Calculated properties

Within PBE0-D3(BJ), the gas-phase reaction WF6(NH3) → WF6 + NH3 is found to have a R(W-N_LG) in the reactant, LG = leaving group of 2.268 Å, a total Wiberg-Mayer bond order to the leaving ligand of 0.45, a relaxed force constant of the cleaved bond, before cleavage of 125 N/m, a q_Bader(LG), reactant (LG = leaving group) of 0.22 e and an unrelaxed electronic dissociation energy of 160 kJ/mol.